{"compound": "rhombohedral Al4C3", "space_group": "R-3m", "method": "GGA-PBEsol", "m_h* (harmonic average over directions) [m_0]": 0.737}
{"compound": "scandium orthotantalate (ScTaO4)", "space_group": "No. 30", "system": "+1.6% strain along [001], no Poisson relaxation", "method": "GGA-PBEsol", "remark": "without LO-TO splitting", "maximum zone-center phonon frequency (no LO-TO splitting) [1/cm]": 829}
{"compound": "Ti4V3MoN4", "space_group": "No. 25", "system": "+3% biaxial strain in (010), no Poisson relaxation", "method": "LDA", "calculated E_gap [eV]": 0.00}
{"compound": "beta-gallium mononitride", "experiment": "band gap = 3.3 eV (cubic)", "method": "GGA-PBE", "calculated direct band gap [eV]": 1.567}
{"compound": "CuZr", "space_group": "Cmcm", "system": "+3% biaxial strain in the (100) plane, other dimensions held", "method": "optB86b-vdW", "density of states within about 0.2 eV of the Fermi energy [states/eV per atom]": 1.043, "⟨v_F⟩ [10⁵ m/s]": 2.264}
{"compound": "GeSb2Se2Te2", "system": "two-dimensional structure", "method": "HSE06@PBE", "remark": "doubtful", "valence band maximum below the vacuum level [eV]": 6.16}
{"compound": "YSc3InN5", "space_group": "No. 160", "method": "PET-OMat-S (machine-learned potential)", "average volume per atom [A^3/atom]": 12.4}
{"compound": "Ga5AlAs6", "space_group": "No. 8", "system": "uniaxial [001] strain of +1.6%", "method": "GFN1-xTB (tight binding)", "average volume per atom [A^3/atom]": 23.8}
{"compound": "CrMnAs2", "space_group": "No. 164", "method": "AM05", "magnetic moment [μB/atom]": 1.31}
{"compound": "TiRh", "space_group": "P4/mmm", "system": "+1.2% biaxial strain in the (001) plane", "method": "GGA-PBE", "remark": "doubtful", "strain energy E_s [meV atom⁻¹]": 2.576}
{"compound": "GaS", "system": "sheet, on the lattice of GaSe", "method": "GGA-PBE", "valence band maximum below the vacuum level [eV]": 6.07}
{"compound": "SrMgHfTiO6", "space_group": "No. 216", "method": "HSE", "calculated direct band gap [eV]": 2.954}
{"compound": "H2ZrMoO6", "space_group": "No. 148", "method": "RPBE", "calculated E_gap [eV]": 1.51}
{"compound": "Ba2ScTaO6", "space_group": "No. 123", "method": "GGA-PBEsol", "unit cell dimension a [Å]": 4.085, "c lattice constant [Å]": 8.278, "mass density [g/cm^3]": 7.172, "average distance from each atom to its closest neighbor [Å]": 2.163}
{"compound": "SiGe", "space_group": "No. 9", "system": "(010) biaxial strain, ε = -2%", "experiment": "Si0.5Ge0.5 (alloy, amorphous): optical gap = 1.43 eV (film, hydrogenated a-Si,Ge:H, about 50 at.% Ge, magnetron sputtered, Tauc plot)", "method": "HSE06@PBE", "calculated E_gap [eV]": 0.74}
{"compound": "molybdenum(IV) telluride (MoTe2)", "system": "two-dimensional structure", "method": "PBE0@PBE", "calculated E_gap [eV]": 2.32}